Simulation summary

Crystal & Symmetry & Functional & Remark & Highest phonon wavenumber at q = 0 (without LO–TO splitting) [cm⁻¹] \\
\hline
IrRh₆In & P4/mmm & PET-OMAD-S (machine-learned potential) & without LO-TO splitting & 239 \\